[r²SCAN] FeAl₄Si in I4/mcm, No. 140: magnetization M = 0.00 μB per atom